Computed values

At the PET-OMat-S (machine-learned potential) level, Ca2Fe2Ge2C (space group C2/m) (remark: without LO-TO splitting) shows a highest zone-center phonon frequency of 838 cm⁻¹.
At the PET-MAD-S 1.6 (machine-learned potential) level, Sr₂PdGa₃ (space group Fmmm) (remark: without LO-TO splitting) shows a highest zone-center phonon frequency of 199 cm⁻¹.
According to PET-OMat-S (machine-learned potential), Cr₃Mn (space group Cmcm) (remark: without LO-TO splitting) has a highest zone-center phonon frequency of 320 cm⁻¹.
According to PET-MAD-S 1.6 (machine-learned potential), MgLu₃Rh₃Zn₂ (space group Amm2) (remark: without LO-TO splitting) has a highest zone-center phonon frequency of 289 cm⁻¹.
According to PBEsol, CoAu₂Ga₂ (space group P3m1) (remark: without LO-TO splitting) has a highest zone-center phonon frequency of 239 cm⁻¹.
At the MACE-MPA-0 (machine-learned potential) level, Ag₃In₂Sn₃ (space group R3̄m) (remark: without LO-TO splitting) shows a highest zone-center phonon frequency of 149 cm⁻¹.
According to MACE-MPA-0 (machine-learned potential), Y₆IrSe₁₂ (space group R3̄) (remark: without LO-TO splitting) has a highest zone-center phonon frequency of 176 cm⁻¹.
According to PBEsol, In₆O₃N₂ (space group C2/m) (remark: without LO-TO splitting) has a highest zone-center phonon frequency of 441 cm⁻¹.
According to SevenNet-l3i5+D3(BJ) (machine-learned potential), SbICl₆ (space group P4̄2₁m) (remark: without LO-TO splitting) has a highest zone-center phonon frequency of 398 cm⁻¹.
At the rVV10 level, TiTa₂SnS₈ (space group P2/m) (remark: without LO-TO splitting) shows a highest zone-center phonon frequency of 346 cm⁻¹.
According to SevenNet-l3i5 (machine-learned potential), K2GeCl6 (space group I4/m) (remark: without LO-TO splitting) has a highest zone-center phonon frequency of 284 cm⁻¹.
At the HSE06 level, Pd₂Cd (space group C2/m) (remark: without LO-TO splitting) shows a highest zone-center phonon frequency of 192 cm⁻¹.
According to PET-OMAD-S (machine-learned potential), V₃C (space group Cmcm) (remark: without LO-TO splitting) has a highest zone-center phonon frequency of 591 cm⁻¹.
At the MACE-MPA-0 (machine-learned potential) level, Nb₂MoPt (space group P4/mmm) (remark: without LO-TO splitting) shows a highest zone-center phonon frequency of 191 cm⁻¹.
At the SevenNet-0 (machine-learned potential) level, In5BN5Sb (space group Cm) (remark: without LO-TO splitting) shows a highest zone-center phonon frequency of 826 cm⁻¹.
At the MACE-MPA-0 (machine-learned potential) level, Ti₂CoN₂ (space group I4/mmm) (remark: without LO-TO splitting) shows a highest zone-center phonon frequency of 505 cm⁻¹.
According to SevenNet-0 (machine-learned potential), Ta₆WPd (space group I4/mmm) (remark: without LO-TO splitting) has a highest zone-center phonon frequency of 139 cm⁻¹.
At the PBEsol level, Li₂RhGa (space group F4̄3m) (under biaxial strain of -1.2% in the (001) plane) (remark: without LO-TO splitting) shows a highest zone-center phonon frequency of 448 cm⁻¹.
According to optB88-vdW, KHBr2 (space group I4/mcm) (remark: without LO-TO splitting) has a highest zone-center phonon frequency of 979 cm⁻¹.
At the r2SCAN+rVV10 level, Mn₄PdPtNi₄ (space group P4/m) (remark: without LO-TO splitting) shows a highest zone-center phonon frequency of 287 cm⁻¹.
At the MACE-MPA-0 (machine-learned potential) level, Mn₂PdNiSb₂ (space group R3m) (remark: without LO-TO splitting) shows a highest zone-center phonon frequency of 216 cm⁻¹.
According to PBEsol, Sn2Zr2O (space group P4/mmm) (remark: without LO-TO splitting) has a highest zone-center phonon frequency of 446 cm⁻¹.
At the r2SCAN+D3(BJ) level, C₅H₁₀N₂O₆ (space group P2₁) (pressure: 4 GPa) (remark: without LO-TO splitting) shows a highest zone-center phonon frequency of 3659 cm⁻¹.
At the LDA level, Ge₂CuS₃ (space group P3̄m1) (remark: without LO-TO splitting) shows a highest zone-center phonon frequency of 305 cm⁻¹.